- TaPb2SiGe4 in P-42m: DFT-r2SCAN (remark: doubtful) DOS near EF (about ±0.4 eV) 0.409 states/eV per atom
- ordered Sn₀.₅Si₀.₅O₂ in Cmmm, #65, neutral silicon vacancy, +1.5% equibiaxial strain parallel to (010) ({110} of the underlying tetragonal lattice), 24-atom simulation cell, pure elements as reservoirs: DFT (LDA) (remark: doubtful: it includes the strain energy of another functional's geometry) E_f 13.34 eV
- Nb₂CN in P4/mmm, #123, (110) face, 8.8 Å thin film: DFT-PBEsol work function φ 3.46 eV
- BiSbI₆ in P312, #149, 2D sheet, 3-layer: HSE06@PBE E_vac − E_CBM 3.82 eV
- BiInS₃, germanium substitutional on indium in a sheet, 1/7 substitution: HSE06@PBE (remark: doubtful) valence band maximum below the vacuum level 5.96 eV
- Ir₆Pt in Immm, #71, cobalt substitutional on platinum, Co doping level: 25%: DFT-PBEsol lattice parameter a 2.710 Å, lattice parameter b 3.827 Å, length of lattice vector c 18.95 Å, average bond length at the dopant site (12 nearest neighbors) 2.688 Å, relative change in volume per atom -1.031 %
- ordered GaTe₀.₅Se₀.₅ in P3̄m1, #164, 2D sheet, 2-layer: PBE+D3(BJ) cleaving energy 0.35 J/m²
- ordered Ba₀.₇₅Sr₀.₂₅ in Fm3̄m, #225, (110) face, 3.4 Å thin film: PBE+D3(BJ) work function φ 2.37 eV
- CoCu in P6̄m2, #187, (112̄0) face, 7.5 Å thin film: PET-OMat-S (machine-learned potential) γ_surf 1.96 J/m²
- MoSSe in Cm, #8, 2D sheet, 3-layer: PBE+D3(BJ) (remark: doubtful) E_vac − E_CBM 4.22 eV
- chalcopyrite CdGeAs2 in I-42d, (110) surface, 6.4 Å film: DFT-HSE06 E_vac − E_CBM 4.50 eV
- ordered Si₀.₅Sn₀.₅ in R3̄m, #166, aluminum substitutional on tin, Al doping level: 12.5%: DFT-r2SCAN DOS near EF (about ±0.4 eV) 0.190 states/eV per atom